{"compound": "Hf(NEt2)4 adsorbed on Si(100)-(2×1), with one Cl on each dimer atom", "system": "coverage 0.42 per nm², intact", "method": "r2SCAN+rVV10", "remark": "the gap nearly closes, so it's sensitive to the cell and method", "shortest nonbonded H···Cl distance between adsorbate H and surface Cl [Å]": 2.78}
{"compound": "HCl adsorbed on the Al-terminated Al3Ti(110) surface", "method": "RPBE//rev-vdW-DF2", "remark": "the same calculation in rev-vdW-DF2 missed its lab check", "E_ad (negative = bound) [eV]": -0.03}
{"compound": "AlTiN2", "space_group": "I41/amd, tetragonal", "system": "diffusion of N-site Co via N vacancies, an ordered alloy", "method": "DFT-r2SCAN", "Bader charge on Co at the saddle point [e]": -1.56, "magnetic moment of Co at the transition state [μB]": 0.0, "relaxation volume ΔV_rel at the transition state [Å³]": 15.0, "d_min(Co-N) at the TS [Å]": 1.82, "d_min(Co-Ti) at the TS [Å]": 2.11, "d_min(Co-Al) at the TS [Å]": 2.22}
{"compound": "freestanding HfO2 membrane with (101) faces and 5 cation layers, derived from the tetragonal P42/nmc polymorph", "system": "indexed on a 3.6 × 3.6 × 5.2 Å cell, with 3 H2O taken up on each face per 45 Å² cell", "method": "r2SCAN+rVV10", "remark": "not checked against measurements; it may have no barrier to the lower form; only metastable", "average cation Bader charge in cation layer 1 from the surface (averaged over both surfaces) [e]": 2.67, "average cation Bader charge in cation layer 2 from the surface (averaged over both surfaces) [e]": 2.67, "average cation Bader charge in cation layer 3 from the surface (averaged over both surfaces) [e]": 2.67}
{"compound": "surface reaction SiH_ad → H_ad + Si_ad on Mo(110) in the presence of 10.7 preadsorbed O per nm²", "system": "1.12 nm² cell", "method": "RPBE//rev-vdW-DF2", "remark": "not checked against measurements; the layer rearranges into a lower form than its reference; the layer has a lower arrangement that the search missed", "ΔE of reaction with adsorbates at infinite separation [eV]": 0.24}
{"compound": "one Cl atom replacing one Si atom 1.9 Å under the Si-terminated (011) face of PtSi", "system": "axes b < a < c", "method": "BEEF-vdW on rescaled rev-vdW-DF2 geometries", "remark": "the same calculation in rev-vdW-DF2 missed its lab check on pure metals; metastable, as a structure with a displaced host atom lies over 1 eV lower", "substitution energy of Cl for Si (Cl referenced to gas-phase HCl minus ½ H2, Si to solid Si) [eV]": 3.30, "energy of segregation from the corresponding site 5.1 Å deep to this site (negative if favorable) [eV]": 0.31}
{"compound": "InGaZnO4 with an amorphous structure", "system": "O atom (bonded to 2 In and 2 Zn; 3.29 Å from the defect) at an O vacancy (charge +2; the missing O was bonded to 1 Ga and 2 Zn; nearest metals Zn at 2.0 Å, Zn at 2.0 Å, Ga at 2.6 Å, Ga at 2.9 Å and In at 3.7 Å)", "method": "HSE06 on r2SCAN geometries", "remark": "such values missed their lab check; a learned potential made the glass; includes a lasting rearrangement of the glass", "¹⁷O quadrupole coupling C_Q (eQV_zz/h) [MHz]": 3.65}
{"compound": "TaN", "space_group": "Fm-3m, cubic", "system": "in tension along [100], other stresses relaxed", "method": "DFT-r2SCAN", "remark": "in r2SCAN the structure is unstable, or nearly so, even before it's strained", "stored elastic energy at 12.5% elongation [meV atom⁻¹]": 173.0, "stored elastic energy at 13.8% elongation [meV atom⁻¹]": 194.9, "stored elastic energy at 15% elongation [meV atom⁻¹]": 216.0}
{"compound": "attack of aqueous HF2⁻ on SiGe beneath its native oxide (modeled by the Ge(OSiH3)(SiH3)2-SiH3 cluster) with rupture of the Ge–Si bond", "system": "3 further explicit waters, etchant at 1 mol/L, an alternative to the lowest path found, direct path with no adduct", "method": "ωB97M-V/SMD//B3LYP-D4", "remark": "this method missed its lab check; ωB97M-V's barriers for Ge and SiGe are far above those from measured etch rates", "Gibbs energy of activation at 25 °C taken as the largest increase from the reactants or any preceding minimum [kJ/mol]": 152.4}
{"compound": "free pair of neutral lanthanum and hafnium atoms", "system": "lowest electronic state found, spin-unrestricted", "method": "scalar-relativistic r2SCAN", "number of excess majority-spin electrons at a distance of 1.8 Å": 1, "number of excess majority-spin electrons at a distance of 2 Å": 1, "number of excess majority-spin electrons at a distance of 2.2 Å": 1, "number of excess majority-spin electrons at a distance of 2.4 Å": 1}
{"compound": "the 180° domain wall on (11-20) in wurtzite GaP", "system": "the armchair inversion boundary, at -3% biaxial strain across the polar axis", "method": "r2SCAN+rVV10", "avg. Ga bond length, mid-domain [Å]": 2.318, "mean bond length d_av of Ga in the domain-wall layer [Å]": 2.308, "mean Ga bond length at the transition state for domain-wall motion [Å]": 2.301}
{"compound": "the reaction CH3OH* → CH3* + OH* on Si-terminated NbSi2(10-12)", "method": "rev-vdW-DF2", "remark": "not checked against measurements", "ΔE of reaction with adsorbates at infinite separation [eV]": -1.91}
{"compound": "rutile TiO2 with 1 Al for Ti and 1 Sb for Ti in 8 formula units", "system": "lowest arrangement found, stress-free, space group Imm2, the ideal rutile cell's axes a ≤ b", "method": "PBEsol on r2SCAN+rVV10 geometries", "remark": "not checked against measurements", "a-axis Born effective charge averaged over the Al atoms [e]": 3.61, "site-averaged b-axis Born effective charge of aluminum [e]": 3.61, "average Born effective charge of Al along the c axis [e]": 3.84, "a-axis Born effective charge averaged over the O atoms [e]": -2.75, "site-averaged b-axis Born effective charge of oxygen [e]": -2.75, "average Born effective charge of O along the c axis [e]": -3.22}
{"compound": "clean Si0.5Ge0.5(001)-2×1", "system": "gain peak (mostly the Ge-H stretch of GeH3 bonded to Si) in the infrared difference spectrum (after less before, reacting groups only, field normal to the surface, 20 cm-1 line width) of the step GeH4(g) → GeH3* + H* (at the two atoms of one dimer (bare Si and bare Si)), 2.5 nm² cell", "method": "r2SCAN+rVV10", "remark": "the product may have lower forms", "ν̃_harm [cm^-1]": 2133}
{"compound": "the reaction Co(acac)2* → Co(acac)* + acac* on Al/Co-terminated CoAl(110) precovered with 5.0 CH3 per nm²", "system": "1.6 nm² cell, acac: acetylacetonate", "method": "RPBE//rev-vdW-DF2", "remark": "may include the slab's own magnetism; the layer rearranges into a higher form than its reference, and a lower one may exist; the clean surface's value is doubtful; getting through the layer probably has a higher barrier; only an estimate, as no saddle converged; it binds differently on the clean surface", "ΔE_TS relative to the clean surface (gas-phase reference for both) [eV]": 1.16}
{"compound": "amorphous SiOCN with 11 at.% H (Si40O40N18C10H14 model)", "system": "reaction Si-N + HCl → Si-Cl + H-N of one molecule with one Si-N bond, at one 1.75 Å bond picked for a low product, with the attacked Si bonded to 2 O and 2 N, and the leaving N to 3 Si at angles of 125° and 126° to the bond", "method": "rev-vdW-DF2 on r2SCAN+rVV10 geometries", "remark": "barely checked against measurements; the glass is a bond-switching model; probably about 0.2 eV too low, to judge by coupled cluster on molecules; the highest of 2 saddles", "E_TS (vs. free gas + empty glass) [eV]": 0.45, "E_TS − E(lowest state of the molecule beside the bond) [eV]": 0.95}
{"compound": "4H-SiC", "system": "Ni dopant on a Si site, on the hexagonal site of Si, net spin 3 μB at charge -1 and 2 μB at charge -2", "method": "DFT-HSE06", "remark": "such values missed their lab check", "E(q = -1, R_eq of q = -2) − E(q = -1, R_eq of q = -1) [eV]": 0.30, "dimensionless Huang–Rhys coupling constant S for the defect relaxing in charge state -1 from its charge -2 geometry": 4.1, "accepting-mode phonon energy ħΩ for charge state -1, along the -1/-2 configuration coordinate [meV]": 63, "E(q = -2, R_eq of q = -1) − E(q = -2, R_eq of q = -2) [eV]": 0.30, "dimensionless Huang–Rhys coupling constant S for the defect relaxing in charge state -2 from its charge -1 geometry": 4.1, "accepting-mode phonon energy ħΩ for charge state -2, along the -1/-2 configuration coordinate [meV]": 63}
{"compound": "Ru", "space_group": "P63/mmc, hexagonal", "system": "under a constant hydrostatic pressure of 8 GPa, in tension along [2-1-10], other stresses relaxed, stress and strain counted from the hydrostatic state", "method": "RPBE", "true stress in tension at 1% strain [GPa]": 4.80, "true stress in tension at 2.5% strain [GPa]": 11.2, "true stress in tension at 5% strain [GPa]": 20.0, "true stress in tension at 7.5% strain [GPa]": 26.0, "true stress in tension at 10% strain [GPa]": 29.6, "true stress in tension at 12.5% strain [GPa]": 30.4}
{"compound": "gas-phase ion-pair formation e⁻ + HfCl3(SMe) → HfCl2(SMe)⁺ (rearranged) + Cl⁻ + e⁻", "method": "B2GP-PLYP-D3(BJ)//ωB97X-D3(BJ)", "remark": "not checked against measurements", "reaction threshold energy from thermochemistry at 0 K [eV]": 8.98}
{"compound": "product complex for the gas-phase ligand-exchange reaction Nb(CH3O)5 + SiH2Cl2 → Nb(CH3O)4Cl + SiH2ClOCH3", "system": "singlet", "method": "ωB97X-D3(BJ)", "r_Si–O (bond formed during the reaction) [Å]": 1.73, "silicon-oxygen bond order from Mayer analysis for the bond that the reaction forms": 0.78}
{"compound": "layered hexagonal (held flat) AlN with Sc on 33.3% of the cation sites", "system": "clamped to the wurtzite phase's (0001) plane at -2% biaxial strain, one quasi-random Al32Sc16N48 cell", "method": "DFT-r2SCAN", "remark": "not checked against measurements", "lattice parameter a [Å]": 3.198, "cell parameter c [Å]": 4.610}
{"compound": "oxygen vacancy in amorphous In–Ga–Zn–O (In:Ga:Zn = 3:2:1)", "system": "174-atom sample no. 5, Fermi level at the conduction band minimum, against ½O2", "method": "HISS", "remark": "a learned potential made the glass; not checked against measurements", "formation energy E^f[X^q] of the lowest-energy site, q = +2 [eV]": 3.28, "formation energy E^f[X^q] of the lowest-energy site, q = 0 [eV]": 2.73}
{"compound": "Hf0.5Zr0.5O2 in the tetragonal P42/nmc structure with Al replacing 6.25% of the cations, charge-balanced by vacancies on 1.56% of the O sites", "system": "clamped to the polar phase's (001) plane at 0% biaxial strain, in its own lowest orientation, one quasi-random Hf15Zr15Al2O63 cell", "method": "r2SCAN+rVV10", "remark": "the tetragonal cell is distorted, and is tetragonal only on average", "effective CN of Al": 4.0, "mean bond distance of Al to its bonded neighbours [Å]": 1.806, "effective CN of Hf": 6.1, "mean bond distance of Hf to its bonded neighbours [Å]": 2.108, "effective CN of Zr": 6.7, "mean bond distance of Zr to its bonded neighbours [Å]": 2.152}
{"compound": "O atom adsorbed on Ir(111) at an O precoverage of 7.4 nm⁻²", "system": "1.61 nm² cell", "method": "RPBE//rev-vdW-DF2", "remark": "the same calculation in rev-vdW-DF2 missed its lab check on clean surfaces", "ΔE_f [H2O(g)/H2(g) reference] [eV]": 1.59}